Simulation summary

DFT (PBEsol) gives Nb_Si in Heusler MnCo2Si (sublattice concentration 1/8) a substitution energy of 2.19 eV.